Simulation summary

| compound | system | method | remark | absolute IR intensity A per cell (E-field perpendicular to the surface) [km/mol] |
|---|---|---|---|---|
| OH-terminated α-cristobalite SiO2(101) with 4.9 single Si-OH groups per nm² | band of the bend of OH bonded to Si (mixed with the Si-O stretch of OH bonded to Si; motion of the slab's own bonds; the higher in wavenumber of 2 such; one mode per cell) at the reacting site before the step O-HfCl3* + glycol → O-HfCl2(OCH2CH2OH)* + HCl (earlier: HfCl4 binds at O-H and loses Cl as HCl), lateral cell size 1.6 nm² | r²SCAN+rVV10 | not checked against measurements | 2.6 |